Computed values

| Compound | Case | Functional | Remark | Shortest Mn-Ru distance from the solute [Å] | Bader charge of the Mn solute [e] | Hirshfeld magnetic moment of the Mn solute [μB] | Voronoi volume of the Mn solute [Å³] |
|---|---|---|---|---|---|---|---|
| manganese segregated at the Ru(0001)∥Ta-terminated WC-type TaN(0001) coincidence interface | energetically preferred site, 1.01 nm² of interface per solute atom, 16:13 surface cells matched at 13.9°, mismatch strain of 2.2% and 2.2% taken up by TaN | DFT (r2SCAN) | an idealized interface, with no sites tried inside the TaN | 2.63 | 0.71 | 3.22 | 13.7 |
| manganese at the coincidence-lattice interface of ruthenium (0001) with the titanium-terminated (111) face of TiN | energetically preferred site, 1.01 nm² of interface per solute atom, 16:13 surface cells matched at 13.9°, mismatch strain of 0.3% and 0.3% taken up by TiN | DFT (r2SCAN) | an idealized interface, with no sites tried inside the TiN | 2.56 | 0.71 | 3.10 | 13.3 |